Computed values

InAs (indium arsenide), thin film exposing the (110) face, ~9 Å thick, outermost As replaced by Sb by GGA-PBEsol => ⟨d_NN⟩ 2.652 Å, thickness between the outermost atoms 7.530 Å, first-neighbor distance from a substitutional site to the film's host atoms 2.764 Å
rhombohedral Al2NP (11-20) (R3m, no. 160), 3.4 Å slab by GGA-PBEsol => ⟨d_NN⟩ 1.927 Å, distance between the top and bottom atomic planes of the slab 2.659 Å, smallest interatomic separation 1.801 Å
yuanjiangite (AuSn), (10-10)-oriented surface, 18.8 Å slab by GGA-PBEsol => ⟨d_NN⟩ 2.795 Å, distance between the top and bottom atomic planes of the slab 17.18 Å, smallest interatomic separation 2.747 Å
InAlPSb (R3m), (11-20) surface, 8.4 Å film by GGA-PBEsol => ⟨d_NN⟩ 2.501 Å, distance between the top and bottom atomic planes of the slab 7.693 Å, smallest interatomic separation 2.357 Å
InAlN2 (Pna21), (010) surface, 10.0 Å film by GGA-PBEsol => ⟨d_NN⟩ 1.918 Å, distance between the top and bottom atomic planes of the slab 8.586 Å, smallest interatomic separation 1.791 Å
rhombohedral Pb5SSe2Te2 (11-20) (R3m, no. 160), 6.6 Å slab by GGA-PBEsol => ⟨d_NN⟩ 2.799 Å, distance between the top and bottom atomic planes of the slab 4.623 Å, smallest interatomic separation 2.531 Å
orthorhombic CoCuSi2 (cobalt copper silicide) (Pmn21, no. 31), (100)-oriented surface, 5.1 Å slab by GGA-PBE => ⟨d_NN⟩ 2.251 Å, distance between the top and bottom atomic planes of the slab 3.468 Å, smallest interatomic separation 2.205 Å
orthorhombic NbPSe (100) (Immm, no. 71), 3.4 Å slab by GGA-PBEsol => ⟨d_NN⟩ 2.411 Å, distance between the top and bottom atomic planes of the slab 2.987 Å, smallest interatomic separation 2.283 Å
orthorhombic Mg3NiC4 (magnesium nickel carbide) (Immm, no. 71), (010)-oriented surface, 10.8 Å slab by GGA-PBEsol => ⟨d_NN⟩ 1.769 Å, distance between the top and bottom atomic planes of the slab 9.650 Å, smallest interatomic separation 1.288 Å
trigonal RhAsI (P3m1, no. 156), 2D sheet, 3L by PBE+D3(BJ) => ⟨d_NN⟩ 2.549 Å, thickness between the outermost atoms 13.54 Å, average interlayer distance d 5.359 Å
rhombohedral Ni-Pt compound NiPt (11-20) (R-3m, no. 166), 5.4 Å slab by GGA-PBEsol => ⟨d_NN⟩ 2.493 Å, distance between the top and bottom atomic planes of the slab 3.952 Å, smallest interatomic separation 2.461 Å
rhombohedral CoCuSi4 (cobalt copper silicide) (R-3m, no. 166), (11-20)-oriented surface, 3.8 Å slab by GGA-PBEsol => ⟨d_NN⟩ 2.308 Å, distance between the top and bottom atomic planes of the slab 2.301 Å, smallest interatomic separation 2.283 Å